[DFT (r2SCAN)] As2 Co4 Fe1 Mn3 (space group I4/mmm): bulk modulus = 129 GPa
[DFT (r2SCAN)] AgBiS2 (space group C2/c): ε_elec from r2SCAN = 13.66
[DFT (r2SCAN)] Ir2 Mo3 O12 (space group R-3c): net magnetization = 0.00 μB/atom
[r2SCAN+D4] Br2 Ge1 Si4 (space group P-3m1): net magnetization = 0.00 μB/atom